N on O's site next to interstitial F in alpha-quartz SiO2 (P3221) (charge -1, spin 1/2, about C1 symmetry, nucleus: O with 2 Si at 1.61 to 1.62 Å, 2.8 Å from the atom with the most spin) was studied in HSE06, where its net p spin on the atom (in its PAW sphere) equals 0.013 electrons.
Within HSE06, N replacing O in bixbyite Y2O3 (charge 0, spin 1/2, about C1 symmetry, nucleus: O with 4 Y at 2.25 to 2.34 Å, 2.95 Å from the atom with the most spin) is found to have a net p spin on the atom (in its PAW sphere) of 0.014 electrons.
F replacing O paired with the H interstitial in monoclinic HfO2 (P21/c) (charge -1, spin 1/2, on the O site with 3 Hf at a mean 2.08 Å, about C1 symmetry, nucleus: O with 3 Hf at 2.01 to 2.11 Å, 3.53 Å from the atom with the most spin) was studied in HSE06 (remark: this charge is never the stable one), where its net p spin on the atom (in its PAW sphere) equals 0.013 electrons.
As replacing Al in alpha-Al2O3 (R-3c) (charge -3, spin 1/2, about C1 symmetry, nucleus: O with 4 Al at 1.82 to 2.02 Å, 2.82 Å from the atom with the most spin) was studied in HSE06 (remark: this charge is never the stable one), where its net p spin on the atom (in its PAW sphere) equals 0.020 electrons.
A vacancy of Zr in monoclinic ZrO2 (P21/c) (charge -3, spin 1/2, about C1 symmetry, nucleus: O with 2 Zr at 1.92 to 1.96 Å, 2.86 Å from the atom with the most spin) was studied in HSE06 (remark: this charge is never the stable one), where its net p spin on the atom (in its PAW sphere) equals 0.011 electrons.
Within HSE06, P replacing O in β-Ga2O3 (charge +2, spin 1/2, on the O site with 3 Ga at a mean 1.91 Å, about C1 symmetry, nucleus: O with 4 Ga at 1.89 to 2.14 Å, 3.03 Å from the atom with the most spin) (remark: this charge is never the stable one) is found to have a net p spin on the atom (in its PAW sphere) of 0.032 electrons.
Within HSE06, Mg replacing Ti in antiferrodistortive SrTiO3 (charge -1, spin 1/2, about C1 symmetry, nucleus: O with 1 Ti at 1.82 Å, 1 Mg at 2.03 Å and 3 Sr at 2.61 to 2.83 Å, 2.94 Å from the atom with the most spin) (remark: this charge is never the stable one; some of the distortion may be the host's own) is found to have a net p spin on the atom (in its PAW sphere) of 0.022 electrons.
The C interstitial in 2H-AlN (charge 0, spin 1, about Cs symmetry, nucleus: N with 4 Al at 1.88 to 1.92 Å, 2.9 Å from the atom with the most spin) was studied in HSE06 (remark: the ground state is unsure), where its net p spin on the atom (in its PAW sphere) equals 0.027 electrons.